1. bare Cu(111) vs. methylated a-SiO2 as a SiOCH model (2.8 nm⁻² Si-CH3, 1.4 nm⁻² OH), initial uptake of TiBr4 after the inhibitor (dimethylamino)trimethylsilane (100 Pa; a layer with a one-molecule gap in each cell wherever it stays, which leaves SiOCH with none), gas-phase precursor at a pressure of 10 Pa: transition-state theory on rev-vdW-DF2//r2SCAN+rVV10 (no better than guessing on published processes) (remark: this method missed its lab check on sticking probabilities; first steps on ideal surfaces, not a film's selectivity; one patch of a glass that a learned potential made; the limits are for a further step that takes 1 s or no time; the slab may have a lower form; this approach missed its lab check on selectivity; uptake on Cu(111) is rough) lower bound on log10(r_uptake on Cu(111) / r_uptake on SiOCH) at 250 °C 0.1, lower bound on log10(r_uptake on Cu(111) / r_uptake on SiOCH) at 400 °C -2.5, lower bound on log10(r_uptake on Cu(111) / r_uptake on SiOCH) at 550 °C -4.2, upper limit of the common logarithm of the uptake rate on Cu(111) divided by that on SiOCH, 250 °C 4.6, upper limit of the common logarithm of the uptake rate on Cu(111) divided by that on SiOCH, 400 °C 4.6, upper limit of the common logarithm of the uptake rate on Cu(111) divided by that on SiOCH, 550 °C 4.5